Calculated properties

GaN, complex of iron substituting for gallium and phosphorus substituting for nitrogen, charge 0, spin 5/2, about C3v symmetry, nucleus: Ga with 4 N at 1.94 to 1.96 Å, 4.8 Å from the atom with the most spin by HSE (remark: the isotropic part lacks core polarization) -> ⁶⁹Ga isotropic hyperfine coupling 2.43 MHz, dipolar hyperfine coupling T(⁶⁹Ga) (A∥ = A_iso + 2T) 0.44 MHz